Computed values

lanthanum manganese oxide (La$_{2}$MnO$_{2}$) (space group I4/mmm, #139) by HSE06 (remark: not the ground state) => mean density of states in a window of roughly ±0.2 eV centred on E$_{F}$ 0.307 states/eV per atom, spin polarization near the Fermi level 23.12 %, max. atomic spin moment m$_{s}$ 4.526 μ_B
lanthanum nitride (La$_{4}$N$_{3}$) (space group I4/mmm, #139) by r2SCAN => mean density of states in a window of roughly ±0.2 eV centred on E$_{F}$ 0.381 states/eV per atom